First-principles data

compound; case; functional; remark; result
clean alpha-Al2O3 (1-102); "etch step *OH + *OH → *O + H2O(g) (H2O forming from OH and a neighbouring OH; once the site has reacted with 2 HCl), cell area 1.22 nm²"; HSE06-D3(BJ)//r²SCAN+rVV10; "not checked against measurements; the initial surface may have a lower form"; "reaction energy (to the separated products) 3.93 eV; reaction energy (to the adsorbed products, before desorption) 1.47 eV"
Al(C2H5)2Cl* → Al(C2H5)Cl* + C2H5* on the Al/Cu-terminated η2-CuAl(001) surface, indexed with b < c < a; -; r²SCAN+rVV10//rev-vdW-DF2; this method puts whole depositions too far uphill; reaction energy (each species adsorbed separately) 0.02 eV
the reaction SiBrN(CH3)2* → N(CH3)2* + SiBr* on Si-terminated Mo5Si3(110); -; r²SCAN+rVV10//rev-vdW-DF2; not checked against measurements; reaction energy (each species adsorbed separately) -0.38 eV
elementary step CH3OH* + O* ⟶ CH3O* + OH* on O-precovered Ru(10-15) at 8.9 O per nm²; supercell area of 1.35 nm²; RPBE//rev-vdW-DF2; "not checked against measurements; the layer rearranges into a higher form than its reference, and a lower one may exist; the search may have missed a lower arrangement of the layer"; reaction energy (each species adsorbed separately) -0.36 eV
surface reaction CH3F_ads → CH3_ads + F_ads on single-crystal Co(0001); -; r²SCAN+rVV10//rev-vdW-DF2; not checked against measurements; reaction energy (each species adsorbed separately) -1.65 eV
the reaction HCHO* → HCO* + H* on Mo(110) precovered with 1.8 CH2CHCHCH2 per nm²; 1.12 nm² cell; RPBE//rev-vdW-DF2; "not checked against measurements; the layer has a lower arrangement that the search missed"; reaction energy (each species adsorbed separately) -0.43 eV
amorphous SiO2 with 4.1 F per nm²; "etch step (*O)SiF3 + CF3(g) → *O• + SiF3(CF3)(g) (CF3• breaking the last Si-O back bond, from the Si side; once the site has reacted with 2 HF), at a site where one Si atom starts bonded to F at 1.56, F at 1.57, F at 1.57, O at 1.60 Å, 1.45 nm² cell"; RPBE//r²SCAN+rVV10; "not checked against measurements; one patch of a glass that a learned potential made; one site of one small amorphous model; other bonds change too; the surface is metastable, as it has a lower form"; "reaction energy (from the separated reactants to the separated products) 2.04 eV; reaction energy (from the separated reactants to the adsorbed products, before desorption) 2.57 eV; desorption energy of the gaseous product -0.53 eV"
non-crystalline WO3; reaction W-O + NH3 → W-NH2 + H-O of one molecule with one W-O bond, search over bonds of this kind, lowest result; r²SCAN on r²SCAN+rVV10 geometries; "the same calculation in r2SCAN+rVV10 missed its lab check on reaction energies; a learned potential made the glass; its cells are open ones, with large voids; the search is unsure in glasses with a metal"; reaction energy (from the free gas and the empty glass, negative if favourable) -0.54 eV
the reaction SiHBr3* → SiBr3* + H* on Si-terminated HfSi(210) (axes b < c < a); -; optB88-vdW//rev-vdW-DF2; not checked against measurements; reaction energy (each species adsorbed separately) -0.44 eV
surface reaction Al(C2H5)3* + ZrCl4* → Al(C2H5)3Cl* + ZrCl3* on Al-terminated D0_23-ZrAl3(110); -; r²SCAN+rVV10//rev-vdW-DF2; this method puts whole depositions too far uphill; reaction energy (each species adsorbed separately) 1.13 eV
HfO2(001) in the monoclinic phase, hydroxylated with 7.6 bridge-site OH per nm²; etch step *Hf + *OH + HF(g) + NH3(g) → *Hf-F + H2O(g) + NH3(g) (HF turning OH into H2O, with NH3 as the proton's relay), 1.06 nm² supercell; RPBE//r²SCAN+rVV10; "not checked against measurements; the product is barely a minimum"; reaction energy (from the separated reactants to the adsorbed products, before desorption) -0.76 eV
the reaction NH2* + O* → NH* + OH* on Hf/N-terminated HfN(100); -; optB88-vdW//rev-vdW-DF2; not checked against measurements; reaction energy (each species adsorbed separately) 0.45 eV
the reaction SiH2Cl2* → SiH2Cl* + Cl* on Si-terminated NbSi2(10-12) precovered with 7.8 CH3 per nm²; 1.53 nm² cell; optB88-vdW//rev-vdW-DF2; "not checked against measurements; the surface itself rearranges; it may split as it lands; the layer rearranges into a higher form than its reference, and a lower one may exist; may include a further rebuilding of the surface"; reaction energy (each species adsorbed separately) -0.10 eV
reaction TaCp(NH)(CO)* → TaCp(NH)* + CO* on N-terminated ε-TaN(10-11); -; r²SCAN+rVV10//rev-vdW-DF2; this method puts whole depositions too far uphill; reaction energy (each species adsorbed separately) 0.53 eV
surface reaction CCHCH2CHCCHCH2CO_ads → CCHCH2CHCCHCHCO_ads + H_ads on single-crystal Pt(111); -; optB88-vdW//rev-vdW-DF2; not checked against measurements; reaction energy (each species adsorbed separately) -0.06 eV
reaction IrO(EtCp)* → Ir(EtCp)* + O* on Ir(100); -; rev-vdW-DF2; "this method puts whole depositions too far uphill; an adsorbate's ring lies on the surface, and has nearly left its metal"; reaction energy (each species adsorbed separately) -0.39 eV